DFT results

formula	symmetry	case	method	on-site force constant of Mn along the softest direction [eV/Å²]	on-site IFC of Mn (intermediate axis) [eV/Å²]	on-site force constant of Mn along the stiffest direction [eV/Å²]
4H-SiC	P63mc	Mn on Si's site, 4H polytype, quasi-cubic (k) Si site, charge +1, 2 unpaired electrons	DFT (r2SCAN)	20.8	23.0	23.0